Q: What does LDA (CP2K, on a learned potential's structure, grid ry: 600, mesh ang: 28, transmission mesh ang: 130) give for the Cu Σ13(510) grain boundary?
A: The specific resistance is 0.112 fΩ m².